DFT results

YAuSi (space group P63mc), (11-20) surface, 8.5 Å film by r2SCAN+D3(BJ)-ATM+SOC (remark: doubtful) → surface formation energy 1.69 J/m²
orthorhombic SrAu₃Sn₃ intermetallic (space group Pmmn, no. 59), (010)-oriented surface, 11.2 Å film by GGA-PBEsol → surface formation energy 0.81 J/m²
PtAg (space group R-3m), (10-11) surface, 4.8 Å film by HSEsol (remark: doubtful: it includes the strain energy of another functional's geometry) → surface formation energy 1.58 J/m²
BaZrN2 (space group P4/nmm), (100) surface, 6.2 Å film by HSE06 → surface formation energy 1.14 J/m²
MoPd3 (space group R-3m), (11-20) surface, 11.0 Å film by r²SCAN → surface formation energy 1.93 J/m²
trigonal cesium rubidium platinum carbide (CsRbPtC₂) (space group P3m1, no. 156), (112̄0)-oriented surface, 5.5 Å film by r²SCAN → surface formation energy 0.22 J/m²
rhombohedral Cd₃Zn₂S₂Te₃ (112̄0) (space group R3m, no. 160), 4.3 Å film by PET-MAD-S 1.6+D3(BJ) (machine-learned potential) → surface formation energy 0.31 J/m²
Zr4InC2S (space group P-6m2), (11-20) surface, 8.4 Å film by SevenNet-0 (machine-learned potential) → surface formation energy 1.65 J/m²
orthorhombic CdZn₂STe₂ (100) (space group Imm2, no. 44), 12.6 Å film by PBEsol+U (remark: doubtful: it includes the strain energy of another functional's geometry) → surface formation energy 0.28 J/m²
L12 Ni₃Al (311), 4.2 Å film by MACE-MPA-0 (machine-learned potential) → surface formation energy 2.36 J/m²
Ni (111), 14.0 Å film by PET-OMat-S (machine-learned potential) → surface formation energy 2.04 J/m² [observed: Ni (Fm-3m): mean surface energy = 1.9 J/m² (at high temperature, weighted wire creep)]
orthorhombic NiIn₂ intermetallic (space group Fddd, no. 70), (010)-oriented surface, 11.7 Å film by r²SCAN → surface formation energy 0.79 J/m²
orthorhombic Y₂ScAu intermetallic (space group Imm2, no. 44), (100)-oriented surface, 5.4 Å film by GGA-PBEsol → surface formation energy 1.30 J/m²
tetragonal Pt₂Ni intermetallic (space group I4₁/amd, no. 141), (001)-oriented surface, 17.1 Å film by r2SCAN+rVV10 → surface formation energy 2.79 J/m²
tetragonal YNi₂Cu₄ intermetallic (space group I4/mmm, no. 139), (101)-oriented surface, 3.8 Å film by GGA-PBEsol → surface formation energy 1.96 J/m²
tetragonal YNbSn intermetallic (space group P4/nmm, no. 129), (100)-oriented surface, 10.4 Å film by rev-vdW-DF2 (remark: doubtful: it includes the strain energy of another functional's geometry) → surface formation energy 1.55 J/m²
tetragonal IrCu intermetallic (space group P4/nmm, no. 129), (001)-oriented surface, 14.0 Å film by HSE06 (remark: doubtful: it includes the strain energy of another functional's geometry) → surface formation energy 4.05 J/m²
Hf2O (space group Pnnm), (010) surface, 8.5 Å film by GGA-PBEsol → surface formation energy 2.73 J/m²
LaPt2B2C (space group I4/mmm), (100) surface, 5.8 Å film by r2SCAN+SOC (remark: doubtful: it includes the strain energy of another functional's geometry) → surface formation energy 1.87 J/m²
rhombohedral BaPtGa₂ intermetallic (space group R3̄m, no. 166), (112̄0)-oriented surface, 8.6 Å film by r²SCAN → surface formation energy 0.84 J/m²
monoclinic tungsten titanium oxide (WTiO₄) (space group P2₁, no. 4), (001)-oriented surface, 5.1 Å film by HISS+SOC (remark: doubtful: it includes the strain energy of another functional's geometry) → surface formation energy 1.29 J/m²
Mg2PdGa3 (space group P63/mmc), (10-10) surface, 9.0 Å film by PET-OMat-S (machine-learned potential) → surface formation energy 0.54 J/m²
Sr3Bi2O (space group Cmcm), (110) surface, 7.5 Å film by HSE06 (remark: doubtful: it includes the strain energy of another functional's geometry) → surface formation energy 0.62 J/m²
tetragonal Cu₂HgSiS₄ (100) (space group I4̄2m, no. 121), 5.4 Å film by GGA-PBEsol → surface formation energy 0.65 J/m²
Hf2CuIn (space group I4/mmm), (100) surface, 4.4 Å film by GGA-PBEsol → surface formation energy 1.73 J/m²
hexagonal palladium copper germanide (Pd₆Cu₂Ge) (space group P6̄2m, no. 189), (101̄0)-oriented surface, 18.8 Å film by WC (remark: doubtful: it includes the strain energy of another functional's geometry) → surface formation energy 1.75 J/m²
trigonal cesium rubidium sodium arsenide (Cs₃RbNa₂As₂) (space group P3m1, no. 156), (112̄0)-oriented surface, 13.5 Å film by GGA-PBEsol → surface formation energy 0.28 J/m²
triclinic La₃Ag₃In intermetallic (space group P1̄, no. 2), (001)-oriented surface, 14.6 Å film by r2SCAN+SOC (remark: doubtful: it includes the strain energy of another functional's geometry) → surface formation energy 0.81 J/m²
hexagonal sodium silver gold telluride (Na₂AgAuTe₂) (space group P6̄m2, no. 187), (112̄0)-oriented surface, 7.0 Å film by GGA-PBEsol → surface formation energy 0.40 J/m²
tetragonal CdZn₂SeTe₂ (100) (space group I4̄m2, no. 119), 4.3 Å film by PET-OMat-S (machine-learned potential) → surface formation energy 0.17 J/m²
monoclinic CrCo₅ intermetallic (space group C2/m, no. 12), (100)-oriented surface, 14.7 Å film by r²SCAN (remark: doubtful) → surface formation energy 2.51 J/m²
tetragonal V₄Pd₅ intermetallic (space group I4/mmm, no. 139), (001)-oriented surface, 7.4 Å film by MACE-MPA-0 (machine-learned potential) → surface formation energy 1.70 J/m²